Ca2ZnO3 [Immm], (010) surface, 14.0 Å film by LDA+U → ionization energy 4.7 eV
(001)-oriented Sr₂SiF₈ surface [C2/m, No. 12], 4.4 Å slab by sX-LDA → ionization energy 10.1 eV
(100)-oriented RbMgAgTe₂ surface [I4̄m2, No. 119], 13.4 Å slab by hybrid DFT (HSE06) → ionization energy 4.8 eV
MgCd2S3 [Cmc21], (100) surface, 18.4 Å film by hybrid DFT (HSE06) → ionization energy 7.0 eV
Ag₂S (disilver sulfide) [P2₁2₁2₁, No. 19], (001) face, 10.6 Å slab by hybrid DFT (HSE06) → ionization energy 6.0 eV
InGeTe₃ [R3̄, No. 148], two-dimensional structure, 1 monolayer by DFT-LDA → ionization energy 5.4 eV
(010)-oriented BiSO₃F surface [P2₁/m, No. 11], 3.5 Å slab by DFT-LDA → ionization energy 6.1 eV
BiNbO₄ (bismuth orthoniobate) [C2/c, No. 15], (010) face, 16.8 Å slab by DFT-LDA → ionization energy 7.7 eV
lithium azide (LiN₃) [C2/m, No. 12], (010) face, 11.5 Å slab by DFT (PBEsol) → ionization energy 5.9 eV
(001)-oriented trirutile MgBi₂O₆ surface, 4.9 Å slab by LAK → ionization energy 7.0 eV
(112̄0)-oriented HgZn₄SeTe₄ surface [R3m, No. 160], 4.3 Å slab by DFT (r2SCAN) → ionization energy 5.6 eV
W₂SnS₄Se₂, two-dimensional structure by HSEsol (remark: doubtful) → ionization energy 6.0 eV
(110)-oriented In₂SeS surface [Pmn2₁, No. 31], 7.6 Å slab by hybrid DFT (HSE06) → ionization energy 6.0 eV
(110)-oriented Cs₃CoH₆ surface [Fm3̄m, No. 225], 9.3 Å slab by DFT (r2SCAN) → ionization energy 2.5 eV
(100)-oriented Sr₄BiBr₅ surface [C2/m, No. 12], 9.2 Å slab by DFT (PBEsol) → ionization energy 3.4 eV
(112̄0)-oriented CaNiO₃ surface [R3̄c, No. 167], 10.6 Å slab by r²SCAN+rVV10 → ionization energy 6.5 eV
W2Mo3S6Se4 [Cm], sheet, 1 layer by HSE06+D3(BJ) → ionization energy 6.0 eV
Cd4ZnTe5 [I-4], (100) surface, 20.2 Å film by hybrid DFT (HSE06) → ionization energy 5.6 eV
In2F3 [C2/m], (110) surface, 8.2 Å film by rVV10 → ionization energy 5.5 eV
(100)-oriented KLiZnTe₂ surface [C2/m, No. 12], 18.0 Å slab by HSE12 → ionization energy 4.8 eV
HfS₂ (hafnium(IV) sulfide), two-dimensional structure by DFT (PBEsol) → ionization energy 6.3 eV
(100)-oriented Cs₃AuGe₄ surface [Pmmn, No. 59], 17.8 Å slab by DFT (r2SCAN) → ionization energy 2.5 eV
Ca5S4Se [C2/m], (010) surface, 6.0 Å film by PBEsol+D3 → ionization energy 3.6 eV
(100)-oriented CoVO₄ surface [C2/m, No. 12], 16.6 Å slab by DFT (r2SCAN) → ionization energy 8.2 eV
(001)-oriented perovskite barium hafnium sulfide surface, 3.5 Å slab by SG4 → ionization energy 4.6 eV
Ac₂SnAt₂, germanium dopant on a tin site (GeSn) in a sheet, 1-in-7 replacement by DFT (PBEsol) → ionization energy 4.4 eV
(112̄0)-oriented RbCaCO₃F surface [P6̄m2, No. 187], 12.8 Å slab by r²SCAN+D3(BJ)-ATM → ionization energy 5.8 eV
KCN (potassium cyanide) [Cc, No. 9], (010) face, 4.4 Å slab by DFT (r2SCAN) → ionization energy 6.9 eV
(100)-oriented Li₂SrAsH surface [Cmcm, No. 63], 8.4 Å slab by SCAN → ionization energy 3.9 eV
Sc2BiSbO8 [Cmmm], (010) surface, 10.4 Å film by DFT (r2SCAN) → ionization energy 7.6 eV
YbBr₂ (ytterbium dibromide) [Pbcn, No. 60], (001) face, 10.8 Å slab by HSE12s → ionization energy 6.7 eV
FrCuO [Cmcm], (100) surface, 9.1 Å film by DFT (r2SCAN) → ionization energy 2.3 eV